Computed values

Q: What does DFT-r2SCAN give for KYbMo<sub>2</sub>O<sub>8</sub> (Pbcn, No. 60)?
A: The density-of-states mass of conduction electrons is 7.2 m_e, the N<sub>C</sub> (300 K) is 4.8e+20 per cm³, the gap to the next-higher conduction band in the same spin channel is 0.00 eV, the spin splitting between the conduction band edges is 2.95 eV, the effective mass of holes is 3.5 m_e and the hole density-of-states effective mass is 3.4 m_e.